Calculated properties

Crystal & Symmetry & Theory & Volume [Å³ per atom] \\
\hline
RuAl2 & Pnma & vdW-DF2 & 15 \\
Ru2PtNiAl4 & P4mm & TM & 13 \\